the surface reaction Ir(acac)2(ads) + O(ads) → Ir(CH3C(O)CHC(CH2)O)(acac)(ads) + OH(ads) on Ir(100) (acac: acetylacetonate) was studied in optB88-vdW//rev-vdW-DF2 (remark: the same calculation in rev-vdW-DF2 missed its lab check; the barrier may be too low, as DFT didn't follow the whole path; the barrier may be far too high, as the path may not begin at the reactant's lowest pose), where its ETS − EIS, with the reactants adsorbed separately as the initial state equals 1.23 eV.
Hf replacing Si near the interface of (100)-oriented orthorhombic Hf0.5Zr0.5O2 on amorphous SiO2 (layer: amorphous SiO2, distance from interface 2: 2.1 Å, bonded atoms: 4 O) was studied in HISS (remark: one site in one model; a metastable level in HSE06; includes a wider rearrangement of the stack; not converged with the cell's size; the same calculation in HSE06 missed its lab check), where its position of the +1/0 level above the valence-band top of orthorhombic Hf0.5Zr0.5O2 equals 2.30 eV.
Within r²SCAN+rVV10//rev-vdW-DF2, the dissociation of adsorbed Al(CH3CH(CH2)CH3)(Cp) into adsorbed Al(Cp) and CH3CH(CH2)CH3 fragments on the Al/Ru-terminated RuAl(110) surface (remark: this method puts whole depositions too far uphill; an adsorbate's ring lies on the surface, and has nearly left its metal; the slab's lower magnetic state isn't used) is found to have a ΔE_rxn (species adsorbed separately) of 0.00 eV.
Within optB88-vdW on rev-vdW-DF2 geometries, an ordered monolayer of the sulfonic acid C6H6O3S (R-SO3H → RSO3* + H*, R = phenyl, H* on a surface anion) on bare (-111)-oriented monoclinic ZrO2 surface (remark: not checked against measurements; a small difference, which magnifies errors) is found to have an incremental reaction energy per added molecule (2.25 → 4.51 nm⁻², negative if exothermic) of -1.9 eV.
CH3CH(CH3)OH adsorbed on CH2CHCH2-precovered Rh(111) with 3.0 CH2CHCH2 per nm² (A = 1.01 nm²) was studied in rev-vdW-DF2, where its internal C-C bond length of the adsorbate equals 1.52 Å and its adsorbate C–O bond length equals 1.44 Å.
Within ωB97M-V/SMD//B3LYP-D4, aqueous-phase Si–N bond breaking by H3PO4 in silicon nitride modeled by the Si(OH)3-NHSiH3 cluster (1 further explicit water, etchant at 1 mol/L, associative path) (remark: this method missed its lab check) is found to have an E_elec(RC) rel. to isolated reactants of -46.6 kJ/mol, a ΔE‡_el (separated reactants → TS1, Si-O bond formation) of -37.4 kJ/mol, an electronic energy of INT (adduct) relative to infinitely separated reactants of -82.8 kJ/mol, a TS2 electronic energy (Si-N bond breaks, vs. free reactants) of -56.0 kJ/mol and a ΔE_elec of the product complex vs. separated reactants of -102.9 kJ/mol.
Ru (Fm-3m) (under a constant hydrostatic pressure of 4 GPa, in tension along [100], other stresses relaxed, stress and strain counted from the hydrostatic state) was studied in r²SCAN (remark: past the first instability in r2SCAN), where its strain enthalpy at 22.5% tensile strain equals 569.9 meV/atom, its strain enthalpy at 25% tensile strain equals 667.1 meV/atom, its strain enthalpy at 27.5% tensile strain equals 762.6 meV/atom, its strain enthalpy at 30% tensile strain equals 856.9 meV/atom and its strain enthalpy at 32.5% tensile strain equals 948.3 meV/atom.
Within rev-vdW-DF2, the reaction HI* → H* + I* on Al/Sc-terminated Al3Sc(111) precovered with 6.0 I per nm² (1.16 nm² cell) is found to have a r(I···H) of the scissile bond in the transition structure of 1.99 Å, an imaginary frequency of the transition state (magnitude, rigid slab) of 545 cm⁻¹, a Q_ads^TS (Bader, net) of -0.65 e and a ZPE correction to the forward barrier of -0.09 eV.